Computed values

| compound | system | method | remark | mean bond length of peroxide O bound to 3 cations (at the face with the lower vacuum level) [Å] | mean Bader charge of peroxide O bound to 3 cations (at the face with the lower vacuum level) [e] |
|---|---|---|---|---|---|
| a free-standing (100) film of 8 cation layers cut from tetragonal (P42/nmc) Hf0.5Zr0.5O2 | indexed on a 3.6 × 3.6 × 5.2 Å cell, Hf and Zr in alternate planes, with 3 × (O added as a peroxide) on each face per 37 Å² cell | r2SCAN+rVV10 | not checked against measurements; it may have no barrier to the lower form; only metastable | 2.17 | -0.79 |